DFT results

PBEsol on HSE06 geometries gives Hf-site Pb in monoclinic HfO2 (charge -1, spin 1/2, about C1 symmetry, nucleus: O with 3 Hf at 2.12 to 2.19 Å and 1 Pb at 2.30 Å, 2.3 Å from the atom with the most spin) (remark: this charge is never the stable one) a ¹⁷O A_iso of -59.1 MHz, an electron–nuclear dipolar coupling constant T for ¹⁷O (A∥ = A_iso + 2T) of -15.3 MHz, a nuclear quadrupole coupling constant of ¹⁷O of -1.08 MHz and a Voronoi atomic spin population ρ of 0.104 electrons.
PBEsol on HSE06 geometries gives Al on Mg's site next to Ti on Mg's site in MgO in Fm-3m (charge 0, spin 3/2, about C2v symmetry, nucleus: O with 1 Al at 1.91 Å, 4 Mg at 2.02 to 2.33 Å and 1 Ti at 2.23 Å, 2.23 Å from the atom with the most spin, mean of 2 alike) (remark: not a gapped ground state in this method) a ¹⁷O A_iso of -8.95 MHz, an electron–nuclear dipolar coupling constant T for ¹⁷O (A∥ = A_iso + 2T) of 0.96 MHz, a nuclear quadrupole coupling constant of ¹⁷O of -1.40 MHz and a Voronoi atomic spin population ρ of 0.058 electrons.
DD-PBE0 on HSE06 geometries gives a defect pair of O-site N and Hf-site Sr in ordered Hf0.5Zr0.5O2 in Pc (polar orthorhombic phase, Hf and Zr in alternate (001) planes, charge 0, spin 1/2, on the O site with 2 Hf and 1 Zr at a mean 2.11 Å, about C1 symmetry, nucleus: O with 2 Zr at 2.06 to 2.18 Å and 1 Hf at 2.13 Å, 2.68 Å from the atom with the most spin) a ¹⁷O A_iso of -10.5 MHz, an electron–nuclear dipolar coupling constant T for ¹⁷O (A∥ = A_iso + 2T) of -4.93 MHz, a nuclear quadrupole coupling constant of ¹⁷O of 2.27 MHz and a Voronoi atomic spin population ρ of 0.028 electrons.
r2SCAN on HSE06 geometries gives Ga-site Au in InGaZnO4 in P2/m (Ga and Zn ordered in rows, charge -1, spin 1/2, about Cs symmetry, nucleus: O with 1 Au at 2.07 Å and 3 In at 2.17 to 2.21 Å, 2.07 Å from the atom with the most spin) (remark: in a test radical the isotropic part was over 25% off the all-electron value) a ¹⁷O A_iso of -39.3 MHz and an electron–nuclear dipolar coupling constant T for ¹⁷O (A∥ = A_iso + 2T) of -12.4 MHz.
PBEsol on HSE06 geometries predicts that Al on Y's site next to Si on Y's site in cubic Y2O3 in Ia-3 (charge 0, spin 1/2, on the Y site with 6 O at a mean 2.28 Å and the Y site with 6 O at a mean 2.28 Å, about C1 symmetry, nucleus: O with 1 Si at 1.66 Å and 3 Y at 2.47 to 2.79 Å, 2.72 Å from the atom with the most spin) (remark: this charge is never the stable one) has a ¹⁷O A_iso of -34.3 MHz, an electron–nuclear dipolar coupling constant T for ¹⁷O (A∥ = A_iso + 2T) of -1.36 MHz, a nuclear quadrupole coupling constant of ¹⁷O of -3.70 MHz and a Voronoi atomic spin population ρ of 0.045 electrons.
hybrid DFT (HSE06) gives a defect pair of O-site C and Zr-site Si in baddeleyite (ZrO2) (charge -1, spin 1/2, on the O site with 4 Zr at a mean 2.21 Å, about C1 symmetry, nucleus: O with 3 Zr at 2.07 to 2.13 Å, 2.58 Å from the atom with the most spin) (remark: this charge is never the stable one) a ¹⁷O A_iso of -27.2 MHz, an electron–nuclear dipolar coupling constant T for ¹⁷O (A∥ = A_iso + 2T) of -11.5 MHz, a nuclear quadrupole coupling constant of ¹⁷O of 1.51 MHz, an asymmetry parameter of the electric-field-gradient (EFG) tensor of 0.54, a Voronoi atomic spin population ρ of 0.072 electrons and a PAW-sphere s spin population of the atom of 0.003 electrons.
hybrid DFT (HSE06) predicts that a defect pair of O-site N and a H interstitial in A-type La2O3 (charge +1, spin 1/2, on the O site with 6 La at a mean 2.73 Å, about C1 symmetry, nucleus: O with 4 La at 2.39 to 2.49 Å and 1 H at 2.41 Å, 3.02 Å from the atom with the most spin) (remark: this charge is never the stable one) has a ¹⁷O A_iso of -4.54 MHz, an electron–nuclear dipolar coupling constant T for ¹⁷O (A∥ = A_iso + 2T) of -5.01 MHz, a nuclear quadrupole coupling constant of ¹⁷O of -1.02 MHz, an asymmetry parameter of the electric-field-gradient (EFG) tensor of 0.50, a Voronoi atomic spin population ρ of 0.028 electrons and a PAW-sphere s spin population of the atom of 0.001 electrons.
r2SCAN on HSE06 geometries predicts that a defect pair of Al-site Ca and Al-site Ca in alpha-Al2O3 in R-3c (charge -1, spin 1/2, about C1 symmetry, nucleus: O with 4 Al at 1.85 to 1.97 Å, 4.96 Å from the atom with the most spin) (remark: in a test radical the isotropic part was over 25% off the all-electron value) has a ¹⁷O A_iso of -4.01 MHz and an electron–nuclear dipolar coupling constant T for ¹⁷O (A∥ = A_iso + 2T) of -3.69 MHz.
r2SCAN on HSE06 geometries predicts that a defect pair of In-site Mg and O-site N in bixbyite In2O3 (charge +1, spin 1/2, on the In site with 6 O at a mean 2.19 Å, about C1 symmetry, nucleus: O with 1 N at 1.37 Å and 1 Mg at 2.12 Å, 1.37 Å from the atom with the most spin) (remark: in a test radical the isotropic part was over 25% off the all-electron value) has a ¹⁷O A_iso of -39.6 MHz and an electron–nuclear dipolar coupling constant T for ¹⁷O (A∥ = A_iso + 2T) of -40.9 MHz.
PBEsol on HSE06 geometries predicts that Zn-site Mn in ZnO (charge 0, spin 5/2, about C3v symmetry, nucleus: O with 4 Zn at 1.97 to 1.98 Å, 4.97 Å from the atom with the most spin, mean of 9 alike) has a ¹⁷O A_iso of -1.09 MHz, an electron–nuclear dipolar coupling constant T for ¹⁷O (A∥ = A_iso + 2T) of -0.11 MHz, a nuclear quadrupole coupling constant of ¹⁷O of -0.10 MHz and a Voronoi atomic spin population ρ of 0.003 electrons.
r2SCAN on HSE06 geometries predicts that Ti-site Ag in tetragonal SrTiO3 (charge -2, spin 1/2, about Ci symmetry, nucleus: O with 1 Ti at 1.80 Å, 1 Ag at 2.15 Å and 3 Sr at 2.53 to 2.98 Å, 2.15 Å from the atom with the most spin, mean of 2 alike) (remark: some of the distortion may be the host's own; in a test radical the isotropic part was over 25% off the all-electron value) has a ¹⁷O A_iso of -43.0 MHz and an electron–nuclear dipolar coupling constant T for ¹⁷O (A∥ = A_iso + 2T) of -11.6 MHz.
DD-PBE0 on HSE06 geometries gives a defect pair of Ga-site Al and Ga-site Ca in β-Ga2O3 (charge +1, spin 1, on the Ga site with 6 O at a mean 2.00 Å and the Ga site with 6 O at a mean 2.00 Å, about C1 symmetry, nucleus: O with 2 Ga at 1.90 to 2.07 Å and 1 Ca at 2.31 Å, with the most spin) a ¹⁷O A_iso of -28.1 MHz, an electron–nuclear dipolar coupling constant T for ¹⁷O (A∥ = A_iso + 2T) of -64.0 MHz, a nuclear quadrupole coupling constant of ¹⁷O of -14.4 MHz and a Voronoi atomic spin population ρ of 0.867 electrons.
DD-PBE0 on HSE06 geometries gives a defect pair of Si-site Mg and a Na interstitial in low quartz (SiO2) (charge 0, spin 1/2, about C1 symmetry, nucleus: O with 1 Si at 1.64 Å, 1 Mg at 1.97 Å and 1 Na at 2.46 Å, with the most spin) a ¹⁷O A_iso of -72.5 MHz, an electron–nuclear dipolar coupling constant T for ¹⁷O (A∥ = A_iso + 2T) of -91.5 MHz, a nuclear quadrupole coupling constant of ¹⁷O of -9.09 MHz and a Voronoi atomic spin population ρ of 0.570 electrons.
DD-PBE0 on HSE06 geometries predicts that a defect pair of Ge-site As and an O vacancy in rutile GeO2 (charge 0, spin 1/2, about Cs symmetry, nucleus: O with 3 Ge at 1.86 to 1.96 Å, 1.96 Å from the atom with the most spin, mean of 2 alike) (remark: this charge is never the stable one) has a ¹⁷O A_iso of -86.8 MHz, an electron–nuclear dipolar coupling constant T for ¹⁷O (A∥ = A_iso + 2T) of -8.68 MHz, a nuclear quadrupole coupling constant of ¹⁷O of 7.82 MHz and a Voronoi atomic spin population ρ of 0.062 electrons.
hybrid DFT (HSE06) predicts that a defect pair of O-site F and Si-site P in Si2N2O in Cmc21 (charge +1, spin 1/2, about C1 symmetry, nucleus: O with 2 Si at 1.61 to 1.63 Å, 2.98 Å from the atom with the most spin) has a ¹⁷O A_iso of -4.59 MHz, an electron–nuclear dipolar coupling constant T for ¹⁷O (A∥ = A_iso + 2T) of -2.63 MHz, a nuclear quadrupole coupling constant of ¹⁷O of -5.21 MHz, an asymmetry parameter of the electric-field-gradient (EFG) tensor of 0.08, a Voronoi atomic spin population ρ of 0.028 electrons and a PAW-sphere s spin population of the atom of 0.001 electrons.
hybrid DFT (HSE06) gives a defect pair of Hf-site Ti and a Si vacancy in HfSiO4 in I41/amd (charge -3, spin 1/2, about Cs symmetry, nucleus: O with 2 Hf at 1.92 to 1.97 Å, 2.6 Å from the atom with the most spin) a ¹⁷O A_iso of -8.27 MHz, an electron–nuclear dipolar coupling constant T for ¹⁷O (A∥ = A_iso + 2T) of -3.34 MHz, a nuclear quadrupole coupling constant of ¹⁷O of 2.04 MHz, an asymmetry parameter of the electric-field-gradient (EFG) tensor of 0.10, a Voronoi atomic spin population ρ of 0.016 electrons and a PAW-sphere s spin population of the atom of 0.001 electrons.